* Mg4Mo3O12Ti (space group Cm, #8): DFT (r2SCAN) incompressibility 168 GPa
* BaCaZn (space group Cmcm): DFT (r2SCAN) net magnetization 0.00 μB per atom
* AsBa2F (space group Pnma, #62): HSE06+D3 ΔHf -2.29 eV atom⁻¹
* IrBH (space group P4/nmm): DFT (r2SCAN) net magnetization 0.00 μB per atom
* CeO8Sn3 (space group P2/c, #13): DFT (r2SCAN) ΔHf -2.29 eV atom⁻¹
* Au2Os2TaTi2 (space group I4/mmm, #139), (001) surface: DFT (r2SCAN) work function Φ 4.97 eV
* La4Ir9B2 (space group P-3m1): r²SCAN+rVV10 crystal density 15.12 g/cm^3, decomposition energy ΔEd (compound minus competing phases) 7 meV/atom, atomization energy per atom 7.28 eV atom⁻¹, total DOS at the Fermi energy 0.34 per eV per atom
* MgTe (space group Pnma, #62): rev-vdW-DF2 net magnetization 0.00 μB per atom
* C14 Fe2Sc (space group P63/mmc, #194): DFT (r2SCAN) average energy of a set of vacancies 2.41 eV
* Ca15Ti15Ru2O48 (space group P1): DFT (r2SCAN) ΔHf -3.26 eV atom⁻¹
* Fr2O (space group Pnma, #62): r²SCAN+rVV10 net magnetization 0.00 μB per atom
* HfSiTa (space group I4/mmm, #139): DFT (r2SCAN) net magnetization 0.00 μB per atom